Simulation summary

We ran r2SCAN on MgSnF4 (P-1) and found that its electric field gradient Vzz at Sn is -19.5 ×10²¹ V/m² and its EFG asymmetry parameter η at the Sn site is 0.23.